formula & system & method & remark & result \\
\hline
the aqueous oxidation of the Si-Si bond of Si(OH)-Si under the dimer of a nine-atom cage cut from Si(100) and capped with H (a cluster model of silicon) by HO2⁻ & 3 further explicit waters, etchant at 1 mol/L, multistep oxidation & ωB97M-V/SMD//B3LYP-D4 & this method missed its lab check & gas-phase electronic energy term in the Gibbs free energy barrier ΔG‡ at 25 °C -13.0 kJ mol⁻¹; solvation contribution to the Gibbs free energy of activation (implicit solvent, 25 °C) 37.6 kJ mol⁻¹; contribution of the zero-point energy change to the free energy of activation at 25 °C -0.5 kJ mol⁻¹; thermal enthalpy correction to ΔG‡ (excluding ZPE) at 25 °C -3.6 kJ mol⁻¹; activation entropy term −TΔS‡ at 25 °C 10.4 kJ mol⁻¹ \\
zinc-blende carborundum & substitutional zirconium on the carbon site & HSE & a charge may not be stable & max. stable charge state q 4 e \\
wurtzite GaN with Be on 8.33% of the cation sites and Ge on 8.33% of the cation sites & stress-free, one quasi-random Ga40Be4Ge4N48 cell, single domain & DFT-LDA & not checked against measurements & piezoelectric tensor element e33 0.72 C/m²; piezoelectric tensor element e31 -0.44 C/m²; piezoelectric tensor element e15 -0.29 C/m²; effective piezoelectric stress coefficient e31,f of a clamped film -0.61 C/m² \\
methyl-terminated amorphous SiO2 with residual OH (2.8 Si-CH3 and 1.4 OH per nm²), a model of SiOCH & reaction O-[C6H15Si]* + Ru(EtCp)2 → O-Ru(EtCp)* + [C6H15Si]EtCp (Ru(EtCp)2 = bis(ethylcyclopentadienyl)ruthenium) at a full inhibitor layer of (tert-butyl)(dimethylamino)dimethylsilane (bound by SiMe2(tBu)(NMe2) + H* → SiC6H15* + C2H7N; 0.7 per nm²), surface cell area 1.45 nm², p = 10 Pa & transition-state theory on HSE06-D3(BJ)//r²SCAN+rVV10 & not checked against measurements; a structure isn't fully relaxed; from a constrained structure, not a true saddle; one patch of a glass that a learned potential made; the final products' energy is unknown; the slab may have a lower form; with estimated vibrations & log10 of the net rate per site in s⁻¹ at 150 °C, for this reaction in the absence of competing ones -33.3; log10 of the net rate per site in s⁻¹ at 250 °C, for this reaction in the absence of competing ones -27.1; log10 of the net rate per site in s⁻¹ at 350 °C, for this reaction in the absence of competing ones -23.0 \\
sinoite (disilicon dinitride oxide) & complex of nitrogen on the oxygen site and an oxygen monovacancy, charge +2, spin 1/2, about Cs symmetry, nucleus: N with 3 Si at 1.71 to 1.73 Å, 2.67 Å from the atom with the most spin, mean of 2 alike & PBEsol on HSE06 geometries & - & a_iso(¹⁴N) 7.72 MHz; axial part b of the ¹⁴N hyperfine interaction (A∥ = a_iso + 2b) 4.16 MHz; CQ(¹⁴N) -1.58 MHz; spin density integrated over the atom's Voronoi cell 0.079 electrons \\
CO adsorbed on O-precovered Rh(111) with 9.9 O atoms per nm² & A = 1.01 nm² & rev-vdW-DF2 & the layer rearranges into a higher form than its reference, and a lower one may exist; the search may have missed a lower arrangement of the layer & net charge of the adsorbed species by Bader analysis -0.02 e; Δφ on adsorption -0.05 eV; maximum harmonic vibrational wavenumber of the adsorbate 2035 cm^-1 \\
(OH + H)/Si(100)-(2×1) (one pair per dimer, all OH on one side of the row) & C atom (in C4H8O; bonded to 2 H and 2 C; one of 2 alike) of reacted butanal (inserted into a surface Si-Si bond), coverage = 0.85/nm2 & PBEsol ΔSCF on r²SCAN+rVV10 geometries & not checked against measurements; other products may be lower & core-level C 1s binding-energy shift (relative to C bonded to 2 H and 2 C in gaseous butanal, 1.52 and 1.52 Å from its heavy neighbours) -1.44 eV \\
amorphous TiO2 with 4.1 OH per 100 Å² of surface & tricarbonyl(2,3-dimethylbutadiene)ruthenium adsorbed, supercell area of 1.46 nm² & transition-state theory on optB88-vdW//r²SCAN+rVV10 & not checked against measurements; one patch of a glass that a learned potential made & Arrhenius activation energy Ea,des for desorption of the intact molecule, T = 250 °C 1.06 eV; log10 of the rate coefficient for molecular desorption in s⁻¹ at 150 °C 5.6; log10 of the rate coefficient for molecular desorption in s⁻¹ at 250 °C 8.0; log10 of the rate coefficient for molecular desorption in s⁻¹ at 350 °C 9.6; log10 of the rate coefficient for molecular desorption in s⁻¹ at 450 °C 10.8 \\
2H-MoS2 (P63/mmc) with V on 4.17% of the Mo sites (7.7×10²⁰ cm⁻³) & bulk layered crystal, periodic array of neutral dopants, at the undoped r2SCAN+rVV10 lattice, no spin-orbit coupling & TASK on r²SCAN+rVV10 geometries & not checked against measurements & doping-induced valence band edge shift (aligned at the host cores) 0.096 eV; band-unfolding weight of the VBM state 96 %; percentage contribution of vanadium to the valence band maximum (VBM) 5.6 %; conduction-band shift ΔEc relative to the undoped crystal, aligned at the host cores 0.036 eV; Bloch character retained by the conduction band edge 97 %; V character of the CBM 1.2 % \\
reduced-density amorphous InGaZnO4 (ρ = 4.75 g cm⁻³) & Ga atom (neighbours O at 1.81, 1.82 and 1.91 Å; nearest metal In at 3.10 Å; 1.69 Å from the defect) with the most spin in its sphere at an O vacancy (charge +1; the missing O was bonded to 2 In and 1 Ga; nearest metals Ga at 1.7 Å, In at 2.0 Å, In at 2.3 Å, Ga at 3.3 Å and Zn at 3.8 Å) & r²SCAN & not checked against measurements; a learned potential made the glass; this method's Ga and In couplings were 30 to 70% too small in two measured radicals; the isotropic part lacks core polarization; this form is never the stable one in HSE06 & ⁶⁹Ga isotropic HFC constant 932 MHz; principal ⁶⁹Ga hyperfine coupling constant of smallest magnitude 888 MHz; ⁶⁹Ga hyperfine principal value (intermediate in magnitude) 892 MHz; ⁶⁹Ga hyperfine principal value (largest in magnitude) 1015 MHz \\
gaseous (diethylamino)trimethylsilane (SiMe3(NEt2)) & C atom (bonded to 2 H, N and C; one of 2 alike), molecule in vacuo & PBEsol ΔSCF on r²SCAN+rVV10 geometries & - & C 1s binding energy (referenced to the vacuum level, calibrated to one measured line) 291.12 eV; XPS chemical shift of C 1s vs. C bonded to 4 H in CH4(g) 0.28 eV \\
OH-covered Cu2O(100) (5.6 bridging OH per nm²), a model for native Cu oxide & reaction O-H* + MoCl5 → O-MoCl4* + HCl, supercell area of 1.43 nm² & HSE06-D3(BJ)//r²SCAN+rVV10 & not checked against measurements; its electronic state is in doubt & ΔE_rxn (separated reactants → adsorbed products) -2.67 eV; net reaction energy with reactants and products at infinite separation -2.23 eV; energy of desorption of the volatile product 0.43 eV \\
gas-phase ion-pair formation e⁻ + P(vinyl) → P⁻ + C2H3⁺ + e⁻ & - & ωB97M-V//ωB97X-D3(BJ) & not checked against measurements & thermochemical threshold at 0 K 11.44 eV \\
free-standing ZrO2 slab (parent phase: tetragonal P42/nmc, orientation: (100), cation layers: 8) & indexed with a = 3.6 Å, b = 3.6 Å, c = 5.2 Å, (1×2) surface cell, unpassivated & one-shot HSE06 on r²SCAN+rVV10 orbitals and geometries & not checked against measurements; it may have no barrier to the lower form; only metastable; the k-mesh can miss a band edge & depth of the bulk conduction band minimum below the higher of the two surface vacuum levels 2.02 eV; Eea relative to the bulk conduction-band edge (face with the lower vacuum energy) 1.61 eV \\
WBr5/SiH2Cl2 thermal ALD of WSi2 (WBr5 dosed first) on Si-terminated t-WSi2(112) (t = tetragonal) & doses: 10 Pa for 2 s then 100 Pa for 10 s, with 5 s purges & a mean-field microkinetic model on optB88-vdW//rev-vdW-DF2 (worse than guessing on published processes) & this model missed its lab check; growth from the precursor alone may be false; some by-products' volatility is assumed; saturation is unsure, as dense layers rebuild the surface; no growth of WSi2; that may be false, as this functional puts deposition too far uphill; the outcome rests on a by-product's vapour pressure, which is very unsure & net Si GPC at 200 °C 0.00 atoms/nm²; net W GPC at 200 °C 0.00 atoms/nm² \\
rutile TiO2 with 1 Ti replaced by Al and 1 O by F in a supercell of 8 formula units & epitaxial (001) film at a biaxial strain of +2%, most stable of the arrangements tested, Cm phase, in the ideal rutile frame with a ≤ b & GGA-PBEsol & the same calculation in r2SCAN+rVV10 missed its lab check; the cell is polar, so this may be a frozen ferroelectric's response; r2SCAN+rVV10 missed a lab check of how strain shifts anatase's soft mode; undoped rutile TiO2 comes out much too soft & a-axis soft-mode frequency 78 cm^-1; soft-mode frequency along the b axis 78 cm^-1; soft TO mode frequency for E ∥ c 76 cm^-1; proportion of the ionic dielectric response along a arising from the soft phonon 0.34; relative weight of the soft mode in the phonon part of the permittivity (E ∥ b) 0.34; soft-mode fraction of the ionic dielectric constant along c 0.44 \\